First-principles data

transition state in the aqueous oxidation of the Ge-Ge bond of GeH2(GeH3)-GeH3 (a cluster model of germanium) by H2O2, 3 further explicit waters, etchant at 1 mol/L, one-step oxidation; at this point: 2 Ge-O bonds form, Ge-Ge breaks and O-O breaks by B3LYP-D4/C-PCM => Ge(central)–Ge(leaving) bond length 2.535 Å, imaginary frequency magnitude 500 1/cm, forming Ge–O bond distance 2.591 Å, bond angle between the attacking and departing groups 50 deg